Simulation summary

Br1 I2 Lu2 (C2/m) | r²SCAN+D4 (remark: the crystal is unstable) | decomposition energy for loss of solid I 1.90 eV per I atom
I6 In2 Zr1 (P2$_1$/c) | r²SCAN+rVV10 | decomposition energy for loss of solid I 1.03 eV per I atom | mass of iodine liberated in step 1 relative to initial sample mass 58.6 %
Au1 Cs5 I2 Se1 (P4/nmm) | r²SCAN+rVV10 (remark: the crystal is unstable) | decomposition energy for loss of solid I 2.77 eV per I atom
Br3 I3 Zr2 (P$\bar{6}$2m) | r²SCAN+D4 (remark: the crystal is unstable) | decomposition energy for loss of solid I 0.98 eV per I atom